Computed values

Q: What does vdW-DF3-opt2 give for GaAg2CaS4 (space group #121)?
A: The volume is 20.6 Å³/atom.

Task: estimate the GGA-PBEsol result for Co2MnGd2 (space group #71) (remark: not the ground state).
Answer: magnetic moment 3.39 μB/atom

Q: What does GGA-PBEsol give for Z-phase CrTaN (+0.5% biaxial strain parallel to (100))?
A: The volume is 10.9 Å³/atom.

Task: estimate the LDA result for Ag2CuGeTe4 (space group I-42m).
Answer: formation energy -0.01 eV/atom

Task: estimate the r²SCAN result for InIr2Ti (space group #123).
Answer: volume 15.8 Å³/atom

Task: estimate the OFR2 result for Lu2SbO2 (space group #139).
Answer: formation energy -2.76 eV/atom

Q: What does M06-2X give for Al6PAs5 (space group P-4m2)?
A: The calculated smallest direct gap is 4.143 eV.

Q: What does HSE06 give for ordered Mg0.4Cd0.6Se (space group #166)?
A: The volume is 22.0 Å³/atom.

Task: estimate the GGA-PBEsol result for Na3Fr2Br5 (space group #12) (remark: doubtful).
Answer: hole mass (harmonic mean over directions) 1.350 m_e

Task: estimate the GGA-PBEsol result for CuAgTi (space group #107) (fixed ZrAgCu cell).
Answer: Drude plasma energy (along c) 2.246 eV, resistivity times mean free path, ρλ (mean over directions) 20.88 10⁻¹⁶ Ω m², resistivity times mean free path, ρλ (in the basal plane) 18.13 10⁻¹⁶ Ω m² and resistivity times mean free path, ρλ (along c) 29.98 10⁻¹⁶ Ω m²

Task: estimate the HISS result for CdTi2 (space group #139) (fixed Ti2Zn cell).
Answer: density of states within about 0.2 eV of the Fermi level 0.399 states/eV per atom and mean Fermi velocity 5.004 10⁵ m/s

Q: What does MS0 give for Mg3Zn2O5 (space group R-3m)?
A: The calculated smallest direct gap is 3.396 eV.

Task: estimate the HSE06 result for LiYCaS3 (space group #12).
Answer: volume 21.1 Å³/atom

Q: What does rVV10 give for HfNa2I6 (space group #148)?
A: The bulk modulus is 15 GPa.

Q: What does PET-OMAD-S (machine-learned potential) give for ordered LaSe0.75S0.25 (space group #221)?
A: The shear modulus (Hill average) is 17.52 GPa, the Young's modulus (Hill average) is 48.70 GPa, the elastic constant C11 is 168.0 GPa, the elastic constant C12 is 26.66 GPa, the elastic constant C44 is 3.05 GPa and the Poisson's ratio (Hill average) is 0.390.

Q: What does SCAN+rVV10 give for YSI (space group #59)?
A: The calculated band gap is 3.00 eV.